DFT results

SCAN predicts that a neutral Sn-on-Rh antisite in SnRh$_3$ [P6$_3$/mmc, hexagonal] (24-atom cell) has a density of states within about 0.4 eV of the Fermi level of 0.728 states/eV per atom.